Computed values

compound; space group; method; result; experiment
c-Zr3N4; I-43d; r2SCAN shifted to the HSE06 gap; "refractive index at long wavelengths 3.18; electronic permittivity 10.1; refractive index at 589 nm 3.45; onset of direct absorption at 1 per μm 2.53 eV; theoretical onset above band gap 0.97 eV; onset of direct absorption at 10 per μm 3.22 eV"; Zr3N4 (phase not stated): refractive index = 3.2
NiTi4Sb2; I4/mcm, #140; r2SCAN; bulk modulus 97 GPa; -